SrAcGaO4 [I4mm]; SevenNet-0+D3(BJ) (machine-learned potential); ΔEf -2.83 eV per atom
D03 Mg3Y [Fm-3m]; r²SCAN-L; ΔEf -0.10 eV per atom
Y3Zn [#123]; r²SCAN; ΔEf -0.18 eV per atom
Hf2InN2 [P2/m]; r²SCAN+D3(BJ); ΔEf -1.23 eV per atom
CdHgMgS4Zn [#6]; HSE; ΔEf -0.88 eV per atom
In2Sb [P63/mmc]; rSCAN; ΔEf 0.01 eV per atom
Al3AsSb2 [P3m1]; LDA; ΔEf -0.23 eV per atom
Ca2Pd2Ag [Immm]; r²SCAN+rVV10 (remark: doubtful: it includes the strain energy of another functional's geometry); ΔEf -0.59 eV per atom
MgCdHf2O6 [Amm2]; r²SCAN+D3(BJ); ΔEf -3.00 eV per atom
AlAsC2Nb4 [#187]; r²SCAN; ΔEf -0.68 eV per atom
Ba3Hf2PbO9 [P-3m1]; GGA-PBEsol; ΔEf -2.88 eV per atom
Cs2SnTe4Zn2 [#12]; SCAN+rVV10 (remark: doubtful: it includes the strain energy of another functional's geometry); ΔEf -0.69 eV per atom
Mg6LaSc [P4/mmm]; HSE (remark: doubtful: it includes the strain energy of another functional's geometry); ΔEf -0.09 eV per atom
HMg2Sb [#129]; LDA; ΔEf -0.27 eV per atom
MoTiV2 [#225]; RPA@r²SCAN; ΔEf -0.01 eV per atom
GeRh3Y2 [#166]; HSE (remark: doubtful: it includes the strain energy of another functional's geometry); ΔEf -1.08 eV per atom
Ag2Cu3 [#166]; r²SCAN; ΔEf 0.19 eV per atom
MnNb [#221]; PET-OMat-S (machine-learned potential); ΔEf -0.14 eV per atom
MoSi4TiV2 [#25]; LDA (remark: doubtful: it includes the strain energy of another functional's geometry); ΔEf -0.41 eV per atom
AgAl2Pd [#225]; revTPSS; ΔEf -0.46 eV per atom
NiSbTi [#129]; r²SCAN; ΔEf -0.46 eV per atom
C6Si5Sn [#25]; HSE; ΔEf -0.07 eV per atom
GeLi2SSe2 [#36]; PET-OMAD-S (machine-learned potential); ΔEf -0.80 eV per atom
AgAl2KS4 [#121]; LAK (remark: doubtful: it includes the strain energy of another functional's geometry); ΔEf -1.15 eV per atom
Ca2HSb [#129]; r²SCAN; ΔEf -1.04 eV per atom
Ag2In4Ti [#123]; GGA-PBEsol; ΔEf -0.09 eV per atom
F2N2O6Ti [#147]; r²SCAN+D3(BJ); ΔEf -0.90 eV per atom
Cd2O7Sb2 [#12]; HSE; ΔEf -1.23 eV per atom
ordered Hf0.5Ti0.5Zn [#225]; LDA; ΔEf -0.22 eV per atom
GeO6Pd2 [#12]; rVV10; ΔEf -0.86 eV per atom
N4RuTiW2 [#38]; r²SCAN+SOC; ΔEf -0.55 eV per atom
YInAl2N4 [I-4]; GGA-PBEsol; ΔEf -1.09 eV per atom